DFT results

| Formula | Case | Method | Remark | Result |
|---|---|---|---|---|
| RuCp2 adsorbed on bare anatase TiO2(001) | non-dissociative adsorption, θ = 0.78 nm⁻² | ωB97M-V//r²SCAN+rVV10 | not checked against measurements; the real surface's reconstruction is left out; the surface is metastable, as it has a lower form; a bond of the surface opens | adsorption energy, defined as E(adsorbate/surface) − E(surface) − E(free adsorbate) -0.82 eV |
| hexafluoroacetylacetone (enol) adsorbed on amorphous Al2O3 with 7.2 F per nm² | non-dissociative adsorption, θ = 0.90 nm⁻² | HSE06-D3//r²SCAN+rVV10 | not checked against measurements; one small patch, and a learned potential made the glass; the surface is metastable, as it has a lower form | adsorption energy, defined as E(adsorbate/surface) − E(surface) − E(free adsorbate) -1.29 eV |
| Ru(CO)5 adsorbed on the CH3-precovered Al-terminated RuAl(100) surface (6.2 CH3/nm²) | in-plane cell area 1.61 nm² | r²SCAN+rVV10//rev-vdW-DF2 | the same calculation in rev-vdW-DF2 missed its lab check on clean surfaces | energy of adsorption (negative = exothermic) -1.07 eV; change in adsorption energy relative to the clean surface (positive = weaker binding) 1.23 eV |
| MoO2(acac)2 adsorbed on Mo(110) precovered with 9.1 CO per nm² | 1.75 nm² cell, acac: acetylacetonate | RPBE//rev-vdW-DF2 | the same calculation in rev-vdW-DF2 missed its lab check on clean surfaces | energy of adsorption (negative = exothermic) 0.44 eV |